Calculated properties

crystal  case  theory  remark  layer-averaged cation Bader charge (cation layer 1 from the surface, mean of top and bottom) [e]  layer-averaged cation Bader charge (cation layer 2 from the surface, mean of top and bottom) [e]
self-standing TiO2(111) film of 4 cationic layers derived from the bulk brookite structure  hkl in the 9.2 × 5.4 × 5.1 Å cell setting, 4 H2O/74 Å² adsorbed on each face  r2SCAN+rVV10  not checked against measurements  2.34  2.35